Simulation summary

CH<sub>3</sub>OH(ads) → CH<sub>2</sub>OH(ads) + H(ads) on Mo(110) at a PhEt precoverage of 1.7 nm⁻², 1.75 nm² cell, PhEt: ethylbenzene
functional: rev-vdW-DF2
remark: this method missed its lab check on clean surfaces' barriers; the search may have missed a lower arrangement of the layer; any barrier to entering the layer is left out
transition-state level on the energy profile, with the gas-phase reactant as zero: 0.00 eV

AlI3 adsorbed on Cu(111)
functional: optB88-vdW//rev-vdW-DF2
remark: the same calculation in rev-vdW-DF2 missed its lab check on binding energies
Gibbs free energy change on adsorption (harmonic) at 200 °C and 10 Pa: -1.04 eV
Gibbs free energy change on adsorption (harmonic) at 300 °C and 10 Pa: -0.78 eV
Gibbs free energy change on adsorption (harmonic) at 400 °C and 10 Pa: -0.52 eV